{"formula": "Y3Ag4Ga4", "sg": "Immm", "xc": "r2SCAN", "electronic density of states at the Fermi level N(E_F) [per eV per atom]": 0.44}
{"formula": "La2In2Sn", "sg": "Cmcm", "xc": "r2SCAN", "mean Bader effective charge Q_B of La [e]": 1.37, "mean Bader effective charge Q_B of In [e]": -0.72, "mean Bader effective charge Q_B of Sn [e]": -1.31}
{"formula": "Ba2Ag2Te3", "sg": "C2/m", "xc": "HSE06", "calculated band-gap energy [eV]": 1.92}
{"formula": "LaPd2P2", "sg": "P4/nmm", "xc": "r2SCAN", "abs. cross section per particle volume (small sphere in water, 400–700 nm) [μm²/μm³]": 17, "abs. cross section per particle volume (small sphere in water, 700–1350 nm) [μm²/μm³]": 8.2}
{"formula": "LuCuOS", "sg": "P4/nmm", "xc": "r2SCAN", "⟨V_Bader⟩(Lu) [Å^3]": 12.6, "⟨V_Bader⟩(Cu) [Å^3]": 12.1, "⟨V_Bader⟩(O) [Å^3]": 11.6, "⟨V_Bader⟩(S) [Å^3]": 22.0}
{"formula": "LaBiO4", "sg": "P21/c", "xc": "r2SCAN", "stiffness coefficient c44 [GPa]": 73.3, "stiffness coefficient c55 [GPa]": 40.8, "stiffness coefficient c66 [GPa]": 42.3, "stiffness coefficient c15 [GPa]": 10.7, "stiffness coefficient c25 [GPa]": 10.1, "stiffness coefficient c35 [GPa]": -1.5}
{"formula": "copper(II) chloroaluminate (CuAl2Cl8)", "sg": "P21/c", "xc": "r2SCAN+U+rVV10", "average copper spin moment with its induced spin polarisation included [Bohr magnetons]": 1}
{"formula": "Cr3B7O13Cl", "sg": "F-43c", "xc": "r2SCAN+U", "number of electrons in occupied 3d states per Cr atom": 4.4, "centroid of the occupied Cr 3d PDOS (E_VBM = 0) [eV]": -1.38, "number of electrons in occupied 2p states per B atom": 1.1, "centroid of the occupied B 2p PDOS (E_VBM = 0) [eV]": -8.09, "number of electrons in occupied 2p states per O atom": 4.9, "centroid of the occupied O 2p PDOS (E_VBM = 0) [eV]": -5.95}
{"formula": "Ni2MnGe", "sg": "P4/mmm", "xc": "r2SCAN", "remark": "metallic, and in good metals electrons carry most of the heat", "Pugh's ratio B/G": 2.32, "longitudinal elastic wave velocity (v_l) [km/s]": 5.53, "transverse acoustic velocity [km/s]": 2.89, "average elastic wave velocity v_m [km/s]": 3.24, "θ_Debye [K]": 420, "minimum lattice contribution to the thermal conductivity [W m⁻¹ K⁻¹]": 1.2}
{"formula": "La4AgGaO", "sg": "Cmcm", "xc": "r2SCAN", "N_5d(E_F) of La in states/(eV·La atom)": 0.27, "N_4f(E_F) of La in states/(eV·La atom)": 0.045, "N_4d(E_F) of Ag in states/(eV·Ag atom)": 0.018, "N_4s(E_F) of Ga in states/(eV·Ga atom)": 0.023, "N_4p(E_F) of Ga in states/(eV·Ga atom)": 0.41, "N_2p(E_F) of O in states/(eV·O atom)": 0.009}
{"formula": "AgBiCr2O8", "sg": "P-3m1", "xc": "r2SCAN", "calculated direct band gap [eV]": 1.94, "calculated band gap with SOC [eV]": 1.70}
{"formula": "C15H19ClO3", "sg": "P-1", "xc": "r2SCAN+rVV10", "calculated direct band gap [eV]": 3.32}
{"formula": "Ca2NiIr3As4", "sg": "P-4m2", "xc": "r2SCAN", "reflectivity (450 nm) [%]": 39, "reflectivity (550 nm) [%]": 44, "reflectivity (633 nm) [%]": 52, "reflectivity (650 nm) [%]": 53}
{"formula": "Zn(NH3)2(NH2)Br", "sg": "P21/c", "xc": "r2SCAN+rVV10 shifted to the HSE06 gap", "long-wavelength limit of the optical refractive index n_∞": 1.64, "high-frequency dielectric constant": 2.70, "589 nm refractive index": 1.66, "double refraction at long wavelengths": 0.038, "birefringence (λ = 589 nm)": 0.041, "Abbe coefficient": 42}
{"formula": "TiP2Se6", "sg": "R3", "xc": "r2SCAN+rVV10", "stiffness coefficient c11 [GPa]": 62.8, "stiffness coefficient c12 [GPa]": 19.5, "stiffness coefficient c13 [GPa]": 2.2, "stiffness coefficient c33 [GPa]": 26.8, "stiffness coefficient c44 [GPa]": 7.5, "stiffness coefficient c14 [GPa]": -0.4}
{"formula": "Cu4Au11Zn9", "sg": "Cmmm", "xc": "r2SCAN", "principal EFG component V_zz at the Cu site [×10²¹ V/m²]": 1.82, "Cu-site field-gradient asymmetry parameter": 0.99, "absolute value of eQV_zz/h at the copper nucleus [MHz]": 9.70, "highest Cu NQR frequency [MHz]": 5.59}
{"formula": "CaHgGe", "sg": "P63mc", "xc": "r2SCAN", "ε_1 at 633 nm": 24, "imaginary part of the dielectric function at 633 nm": 30}
{"formula": "ScZr12Al3", "sg": "P4/mmm", "xc": "r2SCAN", "abs. cross section per particle volume (small sphere in water, 400–700 nm) [μm²/μm³]": 14, "abs. cross section per particle volume (small sphere in water, 700–1350 nm) [μm²/μm³]": 4.1}
{"formula": "Hf3Ti2Ir3", "sg": "P63/mcm", "xc": "r2SCAN", "unscreened plasma frequency [eV]": 2.70, "rms band velocity at the Fermi level [×10⁵ m/s]": 2.25, "λ × ρ_0 [×10⁻¹⁶ Ω m²]": 16.8, "smallest principal plasma frequency [eV]": 1.98, "maximum plasma frequency [eV]": 3.74, "electrical resistivity times electron mean free path (ρ·λ) for transport along the best axis [×10⁻¹⁶ Ω m²]": 9.75}
{"formula": "Sc3PtN", "sg": "Pnma", "xc": "r2SCAN", "imaginary part of the interband dielectric function at 3 eV": 9.8, "imaginary part of the interband dielectric function at 5 eV": 8.5}
{"formula": "CuInSnSe4", "sg": "I-4", "xc": "r2SCAN+rVV10", "principal EFG component V_zz at the Cu site [×10²¹ V/m²]": -0.114, "Cu-site field-gradient asymmetry parameter": 0.00, "absolute value of eQV_zz/h at the copper nucleus [MHz]": 0.604, "highest Cu NQR frequency [MHz]": 0.302, "principal EFG component V_zz at the In site [×10²¹ V/m²]": 0.057, "In-site field-gradient asymmetry parameter": 0.00}
{"formula": "HfCoSi", "sg": "Cmcm", "xc": "r2SCAN", "mean Bader effective charge Q_B of Hf [e]": 1.53, "mean Bader effective charge Q_B of Co [e]": -0.81, "mean Bader effective charge Q_B of Si [e]": -0.72}
{"formula": "Ni5PtSe8", "sg": "F-43m", "xc": "r2SCAN", "nearest-neighbour bond length d(Ni–Se) [Å]": 2.32, "nearest-neighbour bond length d(Pt–Se) [Å]": 2.41}
{"formula": "tungstia (WO3)", "sg": "Pbcm", "xc": "HSE06", "calculated band-gap energy [eV]": 2.58, "experimental value": "WO3 (P21/c): band gap = 2.8 eV (approximate)"}